At the ωB97M-V/C-PCM//B3LYP-D4 level, acid hydrolysis of the Si–N bond in the SiCN cluster model Si(CH<sub>3</sub>)(OH)<sub>2</sub>-NHSiH<sub>3</sub> by aqueous H<sub>3</sub>O⁺ (associative pathway, 3 additional explicit waters, etchant concentration 1 mol/L) (remark: this method missed its lab check; the change with temperature is unreliable; ωB97M-V's Si-N barriers are far below those from measured etch rates) shows a log10 of the Eyring rate per bond in s⁻¹ (80 °C, 1 mol/L of etchant) of 5.3 and a log10 of the Eyring rate per bond in s⁻¹ (160 °C, 1 mol/L of etchant) of 4.6.
According to rev-vdW-DF2, Si-terminated CoSi<sub>2</sub>(111) with an adlayer of OH (A = 1.12 nm²) (remark: not checked against measurements) has a mean formation energy per adsorbate (0.9 per nm², against H2O(g) and H2(g)) of -0.70 eV.
According to PBEsol on rescaled r²SCAN geometries, an excess oxygen atom in a-Ru<sub>70</sub>Ta<sub>30</sub> (mean over cells, most stable site half filled in equilibrium with ideal triplet O2 gas) (remark: not checked against measurements; a most stable site has a host atom moved to another place, and a lower one may have been missed; a learned potential made the glass) has a log10 of the gas pressure in bar (25 °C) of -82.8, a log10 of the gas pressure in bar (100 °C) of -64.3 and a log10 of the gas pressure in bar (400 °C) of -31.6.
According to ωB97X-D3(BJ), the gas-phase MoI<sub>4</sub> + AlH<sub>3</sub> ligand-exchange product complex before dissociation into MoHI<sub>3</sub> and AlH<sub>2</sub>I (spin triplet) has a I-Al Mayer bond order (additional bond between the two reactants) of 0.62, a total Hirshfeld charge on the first reactant's atoms of 0.03 e and a net spin population on the first reactant's atoms of 1.94.
According to RPBE, an adsorbed Mo monomer on N-modified Cu(111) (¼ ML N) (remark: not checked against measurements; the adatom is metastable, as it's lower once it enters or rearranges the surface; it may sink or react before it hops; the added element's arrangement is assumed) has a hopping diffusion barrier in the easiest direction of 2.039 eV.
According to HSE06 ΔSCF on r²SCAN geometries, a Ga atom (neighbours O at 1.83, 1.84 and 1.87 Å; H at 1.65 Å; nearest metal Zn at 3.10 Å; 1.65 Å from the defect) at an O vacancy holding one H (charge +1; as H on metal; the missing O was bonded to 1 Ga and 2 Zn; nearest metals Ga at 1.9 Å, Zn at 2.1 Å, Zn at 2.2 Å, Zn at 3.0 Å and Ga at 3.0 Å) in amorphous InGaZnO<sub>4</sub> with a low mass density of 5.24 g cm⁻³ (remark: not checked against measurements; a learned potential made the glass; includes a lasting rearrangement of the glass; without the cell's charged background, about 0.2 eV higher per unit of positive charge) has a core-level Ga 2p binding-energy shift (relative to its element's mean in the defect-free film) of 0.42 eV.
According to HSE06, NbPd2 [Immm] (r2SCAN structure, axes a < b < c) has a mean Fermi velocity of 7.31 ×10⁵ m/s.
According to HISS, a Be interstitial (Be<sub>i</sub>) in elemental silicon-I (total magnetization (μB): 0 for q = +2, 1 for q = +1) (remark: other motions may carry the capture; one vibration describes it poorly; such barriers missed their lab check, and real ones can be far lower) has a Marcus capture barrier (electron capture at charge +2) of 1.92 eV and a Marcus capture barrier (hole capture at charge +1) of 0.70 eV.
At the harmonic transition-state theory on r²SCAN+rVV10//rev-vdW-DF2 level, the reaction HCOOH* → CHOH* + O* on Ru(10-11) (remark: the same calculation in rev-vdW-DF2 missed its lab check on barriers) shows a log10 of the forward rate constant in s⁻¹ (200 °C) of 6.9, a log10 of the forward rate constant in s⁻¹ (300 °C) of 8.1, a log10 of the forward rate constant in s⁻¹ (400 °C) of 8.9, a log10 of the backward rate constant in s⁻¹ (300 °C, per site at unit coverages) of 1.1 and a log10 of the reaction probability per collision from the gas (300 °C) of 0.0.
At the rev-vdW-DF2//r²SCAN+rVV10 level, BCl<sub>3</sub>/β-Si<sub>3</sub>N<sub>4</sub>(0001) with 6.0 NH<sub>2</sub> and 6.0 NH per nm² (undissociated, 0.67 molecules/nm²) (remark: not checked against measurements) shows an adsorption energy (negative if bound) of -1.53 eV.
At the r²SCAN with spin–orbit coupling + Boltzmann transport with a constant mean free path level, Na3AgIn2 [Fd-3m] (r2SCAN structure) (remark: the same calculation in r2SCAN missed its lab check; may not be converged) shows an ordinary weak-field Hall coefficient at 295 K (negative if electron-like) of 8.69 ×10⁻¹⁰ m³/C.
At the r²SCAN+rVV10//rev-vdW-DF2 level, NH<sub>3</sub>* → NH<sub>2</sub>* + H* on N/Ti-terminated TiN(100) (remark: the same calculation in rev-vdW-DF2 missed its lab check) shows an activation barrier from the adsorbed reactant of 1.03 eV and an energy of the transition state relative to the gas-phase reactant of 0.09 eV.
At the optB88-vdW//rev-vdW-DF2 level, the step from cyclo[CCCCHCH(O)CH]* and O* (initial state) to cyclo[CCCCCH(O)CH]* and OH* (final state) on the Mo(110) facet (remark: the same calculation in rev-vdW-DF2 missed its lab check) shows an activation barrier from the separately adsorbed reactants of 1.81 eV.
According to r²SCAN-D4//PBE0-D3(BJ), the gas-phase reaction SbH3 → SbH + H2 (remark: not checked against measurements) has a reaction enthalpy at 298 K of 99.5 kJ/mol.
According to B2GP-PLYP-D3(BJ)//ωB97X-D3(BJ), the gas-phase ion-pair formation e⁻ + AsH(OMe) → AsH⁻ + OCH3⁺ (rearranged) + e⁻ (remark: not checked against measurements) has a thermochemical threshold energy at 0 K of 9.01 eV.
At the ωB97X-D3(BJ) level, the gas-phase reaction Si(CH3)3(N(CH3)2) + SiH(NH2)3 → SiH(CH3)3 + Si(NH2)3(N(CH3)2) (second reactant: a molecular model of a hydride on nitride; surface modeled: silicon nitride) shows a reaction entropy at 298 K and 1 bar of -18.2 J/(mol K) and a zero-point contribution to the reaction enthalpy of 2.0 kJ/mol.
At the r2SCAN level, an O atom (bonded to 2 In and 2 Zn; 3.15 Å from the defect) at an O vacancy (charge 0; the missing O was bonded to 1 In, 1 Ga and 2 Zn; nearest metals Ga at 1.6 Å, In at 1.7 Å, Zn at 2.4 Å, Zn at 2.5 Å and Zn at 3.5 Å) in amorphous In-Ga-Zn oxide (In:Ga:Zn = 4:1:1) (remark: such values missed their lab check; a learned potential made the glass) shows a quadrupole coupling C_Q of ¹⁷O of -1.71 MHz and a field-gradient asymmetry η of 0.72.
At the transition-state theory on RPBE//r²SCAN+rVV10 level, the reaction N-H* + Si2Cl6 → N-Si(SiCl3)Cl2* + HCl (first ligand exchange; SiCl3 = trichlorosilyl) on (101) surface of α-cristobalite SiO<sub>2</sub> with a surface NH<sub>2</sub> density of 4.9 nm⁻² (surface supercell of 1.63 nm²) (remark: r2SCAN+rVV10 missed its lab check on barriers; a higher saddle may lie on the way; the products lie above the transition state; the surface is metastable, as it has a lower form) shows a log10 of the rate of crossing the barrier in s⁻¹ (from the gas at 1 Torr, per free site, 100 °C) of -17.5, a log10 of the rate of crossing the barrier in s⁻¹ (from the gas at 1 Torr, per free site, 200 °C) of -14.1, a log10 of the rate of crossing the barrier in s⁻¹ (from the gas at 1 Torr, per free site, 300 °C) of -11.9 and a log10 of the rate of crossing the barrier in s⁻¹ (from the gas at 1 Torr, per free site, 400 °C) of -10.3.
According to LAK ΔSCF on r²SCAN geometries, an O atom (of a hydroxyl; neighbours Zn at 1.97 Å (which has 4 O), Zn at 2.17 Å (5 O), Zn at 2.37 Å (5 O); H at 0.985 Å; 0.98 Å from the defect) at interstitial H (charge -1; as a hydroxyl; nearest metals Zn at 2.3 Å, Zn at 2.4 Å, Zn at 2.5 Å, Zn at 2.7 Å and Zn at 2.9 Å) in amorphous ternary oxide containing indium and zinc in a mole ratio of 1 to 3 (remark: a learned potential made the glass; it may ionize in a larger cell; metals trap two of the electrons, and in HSE06 such forms are almost never as stable as charge +1; includes a lasting rearrangement of the glass; without the cell's charged background, about 0.2 eV higher per unit of positive charge) has a core-level O 1s binding-energy shift (relative to its element's mean in the defect-free film) of 0.25 eV.
At the HSE06 level, C-vacancy-assisted migration of C-site B in cubic diamond (carbon) (path: the lowest for long-range travel, charge -2) (remark: the pair may not be bound; the same calculation in r2SCAN missed its lab check) shows a lowest principal value of the saddle's elastic dipole less the ground state's orientation average (positive if it expands the crystal) of -27.5 eV, a middle principal value of the saddle's elastic dipole less the ground state's orientation average (positive if it expands the crystal) of 8.7 eV and a highest principal value of the saddle's elastic dipole less the ground state's orientation average (positive if it expands the crystal) of 16.0 eV.
At the r²SCAN+rVV10//rev-vdW-DF2 level, the reaction Pt(CH3)2(CO)2(g) + SiH4(g) → PtSi(s) + 2 CO(g) + 2 H2(g) + 2 CH3(g) (remark: this method missed its lab check, putting depositions too far uphill) shows an electronic reaction energy of 2.28 eV, a reaction free energy with each gas at 1 bar (200 °C) of -0.55 eV, a reaction free energy with each gas at 1 bar (300 °C) of -1.06 eV and a reaction free energy with each gas at 1 bar (400 °C) of -1.57 eV.
According to LAK on r²SCAN geometries, a Ga atom (bonded to 5 O at 1.93 to 2.00 Å) in amorphous mixed oxide of indium, gallium and zinc in the atomic proportions 1:1:2 (no defects, quench #1) (remark: such values missed their lab check; a learned potential made the glass) has a quadrupole coupling C_Q of ⁷¹Ga of 18.1 MHz.
At the HSE06 level, V_O–N complex near the a-Al<sub>2</sub>O<sub>3</sub>/a-InGaZnO<sub>4</sub> interface (2.5 Å from interface 2 on the amorphous InGaZnO<sub>4</sub> side) (remark: one site in one model) shows a net spin moment (charge state -1) of 0.00 μB, a length of the N atom's shortest bond, to Ga (charge state -1) of 1.888 Å and an intrinsic atomic orbital (IAO) charge of the N atom (charge state -1) of -1.11 e.
According to LAK on r²SCAN geometries, an O atom (bonded to 1 Ga and 3 Zn; 3.16 Å from the defect) at an O vacancy holding two H (charge +2; as one H on metal and a hydroxyl; the missing O was bonded to 1 Ga and 3 Zn; nearest metals Ga at 1.8 Å, Zn at 2.1 Å, Zn at 2.3 Å, Zn at 2.8 Å and Zn at 3.3 Å) in amorphous mixed oxide of indium, gallium and zinc in the atomic proportions 1:3:6 (remark: such values missed their lab check; a learned potential made the glass; the structure isn't a minimum in HSE06) has a quadrupole coupling C_Q of ¹⁷O of 3.49 MHz.
According to r2SCAN, LiTaO<sub>3</sub> (lithium metatantalate) [#161] (LiNbO<sub>3</sub> prototype, uniaxial deformation normal to the (11-20) plane, zero transverse strain) has a lowest phonon frequency (over a small supercell's wavevectors without the translations, negative if imaginary, at 7.5% tensile strain) of 2.70 THz.
According to r²SCAN molecular dynamics, one impact of a neutral 6.8 eV Xe atom on pristine Pt(111) (target at 0 K, bombarded at 45° to the normal, line of incidence 1.53 and 1.54 Å from two Pt atoms in the top surface plane, depth zero at the highest host atom, negative on the vacuum side) (remark: one trajectory, not a mean) has a gain in potential energy (at 117.6 fs) of 2.47 eV, a gain in potential energy (at 134.5 fs) of 1.93 eV, a gain in potential energy (at 190.3 fs) of 1.68 eV, a gain in potential energy (at 243.3 fs) of 1.63 eV, a gain in potential energy (at 295.6 fs) of 1.41 eV and a gain in potential energy (at 348.1 fs) of 0.85 eV.
At the scalar-relativistic ωB97M-V level, an isolated pair of neutral B and Mo atoms (lowest electronic state found, spin-unrestricted) (remark: unlike r2SCAN's) shows a net number of unpaired spins (0.9 Å apart) of 1, a net number of unpaired spins (1.2 Å apart) of 1 and a net number of unpaired spins (1.6 Å apart) of 1.
According to LDA, Sc-doped polar orthorhombic Hf<sub>0.5</sub>Zr<sub>0.5</sub>O<sub>2</sub> (Pca2₁) with Sc on 12.5% of cation sites and charge-compensating vacancies on 3.12% of O sites (stress-free, one SQS (Hf<sub>14</sub>Zr<sub>14</sub>Sc<sub>4</sub>O<sub>62</sub>), homogeneous switching, polar layers become spacers and spacers become polar) (remark: the same calculation in r2SCAN+rVV10 missed its lab check; real films switch at far lower fields) has an intrinsic coercive field from the path's steepest slope (forward) of 10.4 MV/cm and an intrinsic coercive field from the path's steepest slope (backward) of 4.5 MV/cm.
At the r²SCAN with semicore states level, an O atom (bonded to 1 In, 1 Ga and 2 Zn at 1.85 to 2.11 Å) in amorphous In-Ga-Zn oxide (In:Ga:Zn = 3:1:2) (defect-free, quenched sample 4) (remark: such values missed their lab check; a learned potential made the glass) shows a quadrupole coupling C_Q of ¹⁷O of 2.71 MHz.
At the r²SCAN+rVV10 level, the 180° domain wall on (31-40) in wurtzite AlP (an IDB* with a kink every 3½ cells, whose step moves those kinks, at +3% biaxial strain across the polar axis) (remark: this method missed its lab check) shows an expansion across the wall of 7 pm.
According to rev-vdW-DF2, adsorbed CO<sub>2</sub> on Si-terminated tetragonal MoSi<sub>2</sub>(112) has a zero-point energy change on adsorption of 0 eV, a net Bader charge on the adsorbate of -1.46 e, a work function change on adsorption (one adsorbate per 1.24 nm²) of 0.28 eV and a highest harmonic wavenumber of the adsorbate of 1294 cm-1.
According to PBEsol, Bi substituting for Al at the Σ7 (321)[-111] symmetric tilt grain boundary in fcc Al (0 K tensile test normal to the GB at fixed cross section, one Bi solute per 0.30 nm² of GB, bicrystal model with 52 sites, 4.9 Å smallest width and 14 Å GB spacing, elongation relative to the clean bicrystal, tension positive) (remark: a rearranged structure's, as it has already given way in part) has a normal stress (at 15% strain) of 6.3 GPa, a normal stress (at 18% strain) of 7.1 GPa, a normal stress (at 21% strain) of 7.4 GPa, a normal stress (at 24% strain) of 8.0 GPa, a normal stress (at 25.5% strain) of 8.1 GPa and a normal stress (at 26.25% strain) of 8.1 GPa.